Ga-doped Σ13 (320)[001] symmetric tilt grain boundary in fcc Cu, substituting on the most open Cu site, one solute atom per 0.69 nm² | r²SCAN (remark: this method missed its lab check) | segregation energy ΔE_seg from a bulk Cu substitutional site (negative if bound) -0.20 eV